Computed values

Be2Sn2As3P in C2, Cr on Sn's site / r2SCAN with HSE06 band edges / acceptor ionization energy (0/−): 0.65 eV / (0/−) thermodynamic transition level below the conduction band edge: 0.71 eV / (−/2−) thermodynamic transition level above the valence band edge: 1.29 eV / (−/2−) thermodynamic transition level below the conduction band edge: 0.07 eV
La2ZnIrO6 in P21/c, (010) surface, ending in 2 O over La, from the bulk band edges / DFT-r2SCAN / ionization potential (IP): 4.75 eV
ZnAu2F8 in P21/c, (001) surface, ending in F over F and Au / DFT-r2SCAN / Δz of surface F (positive away from the slab center): 0.20 Å
CaCuSb in P63/mmc / r2SCAN with HSE06 band edges / p-type limit of EF − EV: -1.64 eV / n-type pinning energy below the conduction band minimum: 0.44 eV
Ba2Ta6O15(TeO3)2 in C2/m, (111) surface, ending in O over O, Te, O, Ba and O, from the bulk band edges / DFT-HSE06 / electron affinity: 3.78 eV
La4Pd10In21 in C2/m, (40-1) slab, outermost layer In, subsurface LaIn / DFT-r2SCAN / mean of the two principal surface stresses (tension positive): 0.8 N/m
fergusonite LaNbO4 in C2/c, (010) surface, ending in 2 O over La / DFT-r2SCAN / mean of the two principal surface stresses (tension positive): 1.4 N/m
Ni8Ge in I4/mmm, (301) surface, ending in Ni8Ge over Ni8Ge / DFT-r2SCAN / mean of the two principal surface stresses (tension positive): 2.5 N/m